First-principles data

WC-type molybdenum phosphide(11-20) surface, 4.9 Å film / PBE / mean distance to the nearest neighbour 2.409 Å / distance between the film's outermost nuclei 3.725 Å / shortest distance between two atoms 2.351 Å
InAl3N4(11-20) surface in P3m1, no. 156, 6.4 Å film / PBEsol / mean distance to the nearest neighbour 1.860 Å / distance between the film's outermost nuclei 5.400 Å / shortest distance between two atoms 1.782 Å
InGaS2 in R3m, no. 160, sheet, 2 layers / PBE+D3(BJ) / mean distance to the nearest neighbour 2.447 Å / height between the outermost atoms 12.85 Å / mean spacing of the layers 7.901 Å
Pb4SnSeTe4 in Imm2, (100) surface, 6.9 Å film / PBE / mean distance to the nearest neighbour 3.124 Å / distance between the film's outermost nuclei 4.613 Å / shortest distance between two atoms 2.879 Å
HZO(100) surface in Cmmm, no. 65, 6.9 Å film / PBE / mean distance to the nearest neighbour 2.004 Å / distance between the film's outermost nuclei 6.366 Å / shortest distance between two atoms 1.933 Å
CoNiGe2(010) surface in Pmc21, no. 26, 11.9 Å film / PBE / mean distance to the nearest neighbour 2.330 Å / distance between the film's outermost nuclei 10.48 Å / shortest distance between two atoms 2.295 Å
arsenopyrite iron arsenic sulfide(010) surface, 11.2 Å film / PBEsol (remark: doubtful) / mean distance to the nearest neighbour 2.190 Å / distance between the film's outermost nuclei 9.926 Å / shortest distance between two atoms 2.070 Å
HfTi5N6 in C2/m, (100) surface, 9.0 Å film / PBEsol / mean distance to the nearest neighbour 2.039 Å / distance between the film's outermost nuclei 7.497 Å / shortest distance between two atoms 1.974 Å
Nb2AsP(010) surface in Imm2, no. 44, 5.2 Å film / PBE / mean distance to the nearest neighbour 2.519 Å / distance between the film's outermost nuclei 3.422 Å / shortest distance between two atoms 2.461 Å
W4Ag(110) surface in I4/mmm, no. 139, 9.1 Å film / PBEsol / mean distance to the nearest neighbour 2.562 Å / distance between the film's outermost nuclei 7.765 Å / shortest distance between two atoms 2.476 Å
NbAl12(001) surface in Im-3, no. 204, 11.4 Å film / PBEsol / mean distance to the nearest neighbour 2.723 Å / distance between the film's outermost nuclei 10.08 Å / shortest distance between two atoms 2.630 Å
CdPb(11-20) surface in R-3m, no. 166, 11.8 Å film / PBEsol / mean distance to the nearest neighbour 3.133 Å / distance between the film's outermost nuclei 10.15 Å / shortest distance between two atoms 3.038 Å
CdSnS3 in R-3, (11-20) surface, 9.9 Å film / PBE / mean distance to the nearest neighbour 2.479 Å / distance between the film's outermost nuclei 9.552 Å / shortest distance between two atoms 2.398 Å
InAlPAs(11-20) surface in R3m, no. 160, 4.1 Å film / PBEsol / mean distance to the nearest neighbour 2.392 Å / distance between the film's outermost nuclei 2.864 Å / shortest distance between two atoms 2.302 Å
La2OS2 in Pnma, (010) surface, 6.1 Å film / PBE / mean distance to the nearest neighbour 2.509 Å / distance between the film's outermost nuclei 6.098 Å / shortest distance between two atoms 2.130 Å
hafnium silicate(110) surface in F-43m, no. 216, 5.9 Å film / PBE / mean distance to the nearest neighbour 1.702 Å / distance between the film's outermost nuclei 2.414 Å / shortest distance between two atoms 1.629 Å
BeZn4Se5 in I-4m2, (100) surface, 5.9 Å film / PBE / mean distance to the nearest neighbour 2.370 Å / distance between the film's outermost nuclei 4.343 Å / shortest distance between two atoms 2.191 Å
CsVBr3(11-20) surface in P63/mmc, no. 194, 7.5 Å film / PBEsol (remark: not the ground state) / mean distance to the nearest neighbour 2.772 Å / distance between the film's outermost nuclei 6.963 Å / shortest distance between two atoms 2.549 Å
K2Se3 in Cmc21, (110) surface, 12.0 Å film / LDA / mean distance to the nearest neighbour 2.709 Å / distance between the film's outermost nuclei 11.06 Å / shortest distance between two atoms 2.373 Å
GeSiO4(110) surface in I41md, no. 109, 6.5 Å film / PBE / mean distance to the nearest neighbour 1.776 Å / distance between the film's outermost nuclei 6.249 Å / shortest distance between two atoms 1.714 Å
scheelite-type rubidium pertechnetate(001) surface, 6.5 Å film / PBEsol / mean distance to the nearest neighbour 1.909 Å / distance between the film's outermost nuclei 5.091 Å / shortest distance between two atoms 1.705 Å
PtNiSi2(010) surface in Pmc21, no. 26, 11.7 Å film / PBE / mean distance to the nearest neighbour 2.336 Å / distance between the film's outermost nuclei 10.42 Å / shortest distance between two atoms 2.287 Å
TiTaO4(100) surface in I-4m2, no. 119, 3.9 Å film / PBE / mean distance to the nearest neighbour 1.906 Å / distance between the film's outermost nuclei 2.407 Å / shortest distance between two atoms 1.842 Å
θ-TaN in P-6m2, (11-20) surface, 8.9 Å film / PBE / mean distance to the nearest neighbour 2.160 Å / distance between the film's outermost nuclei 7.197 Å / shortest distance between two atoms 2.062 Å
diniobium carbide, (10-10) film, about 8 Å thick, with Ti for the outermost Nb / PBE / mean distance to the nearest neighbour 2.134 Å / height between the outermost atoms 6.656 Å / distance from a replaced site to the nearest atom of the rest of the film 2.067 Å
Al2AsSb(11-20) surface in R3m, no. 160, 6.3 Å film / PBE / mean distance to the nearest neighbour 2.525 Å / distance between the film's outermost nuclei 4.956 Å / shortest distance between two atoms 2.449 Å
C54 titanium disilicide(100) surface in Fddd, no. 70, 3.6 Å film / PBE / mean distance to the nearest neighbour 2.465 Å / distance between the film's outermost nuclei 2.208 Å / shortest distance between two atoms 2.450 Å
La2CCl(11-20) surface in R-3m, no. 166, 7.6 Å film / PBEsol / mean distance to the nearest neighbour 2.549 Å / distance between the film's outermost nuclei 5.692 Å / shortest distance between two atoms 2.389 Å
cadmium metaarsenate(11-20) surface in P-31m, no. 162, 9.8 Å film / PBEsol / mean distance to the nearest neighbour 1.840 Å / distance between the film's outermost nuclei 9.293 Å / shortest distance between two atoms 1.680 Å
Ge2Sb2Se5 in P-3m1, no. 164, sheet, 2 layers / r2SCAN+rVV10 / mean distance to the nearest neighbour 2.789 Å / height between the outermost atoms 29.49 Å / mean spacing of the layers 16.17 Å
SnGeBiSb3Se8, sheet / PBEsol / mean distance to the nearest neighbour 2.765 Å / height between the outermost atoms 10.52 Å / lattice constant a 4.015 Å / lattice constant b 6.959 Å / mean distance from Bi to its 6 nearest neighbours 2.935 Å / mean distance from Sb to its 6 nearest neighbours 2.885 Å
silver, (10-10) film, about 10 Å thick, with Au for the outermost Ag / PBEsol / mean distance to the nearest neighbour 2.816 Å / height between the outermost atoms 8.029 Å / distance from a replaced site to the nearest atom of the rest of the film 2.805 Å